We ran LC-ωPBE-D3(BJ)/SMD//B3LYP-D4 on the aqueous reaction of HF with SiF3–N(SiH3)2 (a molecular model of silicon nitride) to cleave the Si–N linkage (6 further explicit waters, etchant at 1 mol/L, associative path) (remark: this method missed its lab check; no saddle was found, so a constrained structure stands in for it) and found that its ΔG_TS1 referenced to the separate reactants (Si–F bond making and H transfer, T = 25 °C) is 32.6 kJ mol⁻¹. When the aqueous cleavage of the In-O bond of In(OH)2(H2O)-OZn(OH)(H2O)2 (a cluster model of an oxide of In, Ga, Zn or Sn, such as IGZO or ITO) by HF (3 further explicit waters, etchant at 1 mol/L, a path on which the metal first binds the new group) is calculated with r2SCAN-D4/SMD//B3LYP-D4 (remark: this method missed its lab check; includes the metal's uptake of water; the metal may hold too few waters; forms with a further bridge, which can be much lower, were left out), the activation free energy from the separated reactants to the first transition state (In–F bond formation) at 25 °C is -29.9 kJ mol⁻¹, the free energy at 25 °C of the intermediate with the bond unbroken and a new non-aqua ligand on the metal centre, relative to the isolated reactants is -54.8 kJ mol⁻¹, the ΔG‡(TS2) with respect to the separated reactants for In–O bond scission at 25 °C is -22.7 kJ mol⁻¹ and the Gibbs free energy change from the separated reactants to the product complex at 25 °C is -39.1 kJ mol⁻¹.